Simulation summary

When orthorhombic InNi2La2 in Pbam is calculated with DFT-r2SCAN, the Fermi-level density of states is 0.61 per eV per atom.

We ran DFT-r2SCAN on tetragonal Pd4Mg3Ca in P4/mmm and found that its Fermi-level density of states is 0.33 per eV per atom.

We ran DFT-r2SCAN on cubic SnAu4Mg3 in Im-3m and found that its Fermi-level density of states is 0.29 per eV per atom.

We ran DFT-r2SCAN on Ir2Pd3 in R-3m and found that its Fermi-level density of states is 1.26 per eV per atom.

When triclinic HgPb2CsBr8 in P-1 is calculated with r2SCAN+rVV10, the Fermi-level density of states is 0.041 per eV per atom.

We ran DFT-r2SCAN on CaPtAl2 in Cmcm and found that its Fermi-level density of states is 0.38 per eV per atom.

We ran DFT-r2SCAN on monoclinic Al2Ga4Ba3 in C2/m and found that its Fermi-level density of states is 0.47 per eV per atom.

We ran DFT-r2SCAN on monoclinic Zr8C4N3 in C2/m and found that its Fermi-level density of states is 0.24 per eV per atom.